Calculated properties

Q: What does DFT (PBE) give for the (111) facet of L12 AuCu$_{3}$ (space group Pm-3m, No. 221) (t$_{film}$ = 4.3 Å) (remark: doubtful: the k-mesh, or the interpolation on it, may be too coarse)?
A: The density of states within about 0.2 eV of the Fermi level is 0.304 states/eV per atom.